Computed values

crystal; symmetry; case; expt.; method; remark; result
corundum-type gallium sesquioxide; -; -; band gap 5.1 eV (α, corundum); HSE06@PBE; -; "calculated widest gap near the Fermi level 3.999 eV; calculated gap between filled and empty levels 3.999 eV"
diamond cubic elemental silicon; Fd-3m; (111) surface, film thickness: 6.3 Å, termination: H; -; rSCAN; -; electron affinity 3.46 eV
BAs (boron monoarsenide); P63/mmc; sheet, layer count 4; -; DFT (LDA); doubtful; work function 5.17 eV
KNa2TaNb2O9; Pm; -; -; DFT (r2SCAN); -; formation energy -2.83 eV/atom
Co2AsI; P-6m2; -; -; DFT-PBE; -; "density of states within about 0.2 eV of the Fermi level 0.809 states/eV per atom; mean Fermi velocity 2.928 10⁵ m/s"
GeSc2SeTe3; Imm2; (010) surface, film thickness 8.8 Å; -; DFT-PBE; -; electron affinity 4.08 eV
Ni (nickel); Fm-3m; (111) surface, film thickness 8.1 Å; Ni (Fm-3m): mean surface energy 1.9 J/m²; EAM (force field); -; surface energy 1.44 J/m2
Rh2Cu3Al5; Cm; (010) surface, film thickness 8.2 Å; -; DFT (r2SCAN); -; calculated band gap 0.00 eV
ordered CdSe0.5Te0.5; R3m; (11-20) surface, film thickness 6.7 Å; -; DFT-PBEsol; -; ionization potential 5.42 eV
CdZn3S3Se; Cm; P substituting for S (site 2 of 6), 16.7% P; -; DFT-PBEsol; -; "lattice constant a 26.08 Å; lattice constant b 3.840 Å; lattice constant c 6.822 Å; mean distance from the doped site to its 4 nearest neighbours 2.411 Å; change in volume per atom -0.030 %"
high-temperature clinoenstatite (magnesium metasilicate); -; (001) surface, film thickness 7.4 Å; -; PBE+D3; -; electron affinity 2.97 eV
zincblende zinc monosulfide; -; (110) surface, film thickness 3.8 Å; -; DFT-PBEsol; -; surface energy 0.44 J/m2
ordered Ge0.5Si0.5O2; Cmmm; (100) surface, film thickness 15.2 Å; -; WC; doubtful: it includes the strain energy of another functional's geometry; surface energy 1.47 J/m2
FeSe; P63/mmc; (11-20) surface, 7.4 Å film; -; DFT-PBEsol; doubtful; magnetic moment 0.48 μB/atom
HfO2 (hafnium(IV) oxide); Pca21; (100) surface, film thickness 7.8 Å; -; HSE06@PBE; -; ionization potential 8.36 eV
LaY3Ge2I4; Pm; -; -; PBE+D3(BJ); doubtful: the gap is so narrow that the bands may be crossed or inverted; calculated band gap 0.12 eV